First-principles data

BaSr3O8 in Pmm2 (+1.12% shear strain between [001] and [100]) was studied in TASK, where its theoretical band gap equals 4.01 eV.
Within DFT (r2SCAN), Cu5 Ga1 Zn2 in I4/mmm (+3.6% uniaxial strain along [110], other dimensions held) is found to have a theoretical band gap of 0.00 eV.
Within hybrid DFT (HSE06), La1 O3 Y1 in R-3 (R-3 order with 50% unlike pairs) (remark: doubtful: a label or description may not fit the structure that was computed) is found to have a theoretical band gap of 5.35 eV.
Ca2 O4 V1 in I4/mmm was studied in hybrid DFT (HSE06), where its theoretical band gap equals 0.00 eV.